With r2SCAN+rVV10, we obtain for the etch step (*O)3SiCl + HF(g) → (*O)2SiClF + *OH (HF breaking the Si-O back bond) on α-cristobalite SiO2(101) with 4.9 Cl per nm² (1.63 nm² cell) a change in outward dipole moment per cell from the initial surface to the adsorbed products of 0.06 e Å. With r2SCAN+rVV10, we obtain for the etch step (*Si)2(*SiH)SiI + I2(g) → (*Si)(*SiH)SiI2 + *SiI (I2 breaking the Si-Si back bond) on Si(100)(2×1) with two H atoms per dimer (one on each Si) (A_cell = 1.18 nm²) a change in outward dipole moment per cell from the initial surface to the adsorbed products of -0.10 e Å. With r2SCAN+rVV10, we obtain for the etch step (*C)3CF + HF(g) → (*C)2CF2 + *CH (HF breaking the C-C back bond) on diamond(111) bearing one F atom on each of its top C atoms (A_cell = 0.88 nm²) a difference in outward supercell dipole between the transition state and the starting surface (TS minus surface) of -0.15 e Å and a change in outward dipole moment per cell from the initial surface to the adsorbed products of 0.05 e Å. Calculations on the etch step (*N)2SiF2 + HCl(g) → (*N)SiClF2 + *NH (HCl breaking the Si-N back bond; once the site has reacted with 1 HF; the site also has a dative bond to *NH2) on (0001) face of beta-Si3N4 bearing 6.0 fluorine atoms and 6.0 NH groups per square nanometer (A_cell = 1.50 nm²) with r2SCAN+rVV10 yield a difference in outward supercell dipole between the transition state and the starting surface (TS minus surface) of -0.10 e Å. Calculations on the etch step (*Ge)2(*GeH)Ge(OCH3) + H2O(g) → (*Ge)2Ge(OCH3)(OH) + *GeH2 (H2O breaking the Ge-Ge dimer bond) on Ge(100)-(2×1), with one H on each dimer atom (1.28 nm² cell) with r2SCAN+rVV10 yield a difference in outward supercell dipole between the transition state and the starting surface (TS minus surface) of 0.29 e Å, a transition-state Hirshfeld charge of the reacting oxygen atom of -0.18 e, a transition-state Hirshfeld charge of the reacting hydrogen atom of 0.11 e and a change in outward dipole moment per cell from the initial surface to the adsorbed products of 0.15 e Å. With r2SCAN+rVV10, we obtain for the etch step H2O2(g) → H2O (near the surface, with no covalent bond to it) + O (on the site's neighbour Si and a further Si), with the surface's Si-Si parted (the first reaction of H2O2 near the Ge-Si back bond of (*Ge)(*Si)(*SiH)GeH) on Si0.5Ge0.5(100)(2×1) with two H per dimer (one on each atom) (near the site: one Si that starts bonded to Si at 2.34, Si at 2.36, Si at 2.39 and Ge at 2.40 Å, 1.22 nm² cell) (remark: one random arrangement of the alloy) a difference in outward supercell dipole between the transition state and the starting surface (TS minus surface) of 0.04 e Å, a transition-state Hirshfeld charge of the reacting silicon atom of 0.06 e and a change in outward dipole moment per cell from the initial surface to the adsorbed products of -0.08 e Å. With r2SCAN+rVV10, we obtain for the reaction O-H* + ZrCl4 → O-ZrCl3* + HCl (first ligand exchange) on α-Al2O3(0001) after chlorination, with 5.1 terminal Cl/nm² and 5.1 bridging OH/nm² (A_cell = 1.37 nm²) a reaction-induced change in the cell's outward surface dipole, with any gaseous byproduct removed, relative to the surface before the step of 0.13 e Å. With r2SCAN+rVV10, we obtain for the etch step (*N)(*O)2SiF + H2O(g) → (*N)(*O)SiF(OH) + *OH (H2O breaking the Si-O back bond) on non-crystalline Si2N2O with functional groups at areal densities of 1.7 nm⁻² (NH2), 3.4 nm⁻² (OH) and 3.4 nm⁻² (NH) (reacting Si with initial Si–F 1.59 Å, Si–O 1.62 and 1.62 Å and Si–N 1.70 Å, 1.62 Å bond cleaved, 1.18 nm² supercell) (remark: its edge-sharing tetrahedra may be unusually reactive; one patch of a glass that a learned potential made; one site of one small amorphous model; the surface is metastable, as it has a lower form) a change in outward dipole moment per cell from the initial surface to the adsorbed products of -0.08 e Å.